{"compound": "M-phase (P21/c) ZrO2 (100) film with 6 layers of metal ions and vacuum on both sides", "system": "in-plane lattice: relaxed, reference area: as cut, surfaces: bare", "method": "HSE06 on r2SCAN+rVV10 geometries", "remark": "this method missed its lab check; the k-mesh can miss a band edge", "IP (bulk VBM, average of both sides) [eV]": 8.53}
{"compound": "freestanding (110)-oriented rutile TiO2 (P42/mnm) film 4 cation layers thick", "system": "2 by 1 cell, each surface having taken up 2 NH3 for every 38 Å²", "method": "r2SCAN+rVV10", "remark": "not checked against measurements; sensitive to the arrangement of H; the k-mesh can miss a band edge", "ionisation potential averaged over the two faces [eV]": 4.73, "mean electron affinity of the two faces [eV]": 2.28, "calculated bandgap (counting any surface states) [eV]": 2.45}
{"compound": "M-phase (P21/c) Hf0.5Zr0.5O2 (-111) film with 5 layers of metal ions and vacuum on both sides", "system": "Hf/Zr alternating plane by plane, εxx = εyy = -1.5%, unpassivated", "method": "r2SCAN+rVV10", "remark": "not checked against measurements; the k-mesh can miss a band edge", "IP (surface with the higher vacuum level) [eV]": 6.96, "ionisation energy I measured to the lower of the slab's two vacuum levels [eV]": 6.92, "electron affinity Eea of the termination with the higher vacuum energy [eV]": 2.95, "lower-vacuum-level-side electron affinity [eV]": 2.92, "calculated bandgap (counting any surface states) [eV]": 4.00}
{"compound": "polar o-phase (Pca21) HfO2 (101) film with 8 layers of metal ions and vacuum on both sides", "system": "polar along c, added Cl⁻/H⁺ ion pairs at 1 per 36 Å² cell, anion on the positive face and cation on the negative", "method": "r2SCAN+rVV10", "remark": "not checked against measurements; sensitive to the arrangement of H; the k-mesh can miss a band edge", "ionization energy (IE) of the surface toward which the polarization points [eV]": 7.34, "ionisation energy I of the surface with negative bound charge [eV]": 5.95, "electron affinity (positive polarization face) [eV]": 3.02, "electron affinity of the negative polar surface [eV]": 1.64, "calculated bandgap (counting any surface states) [eV]": 4.32}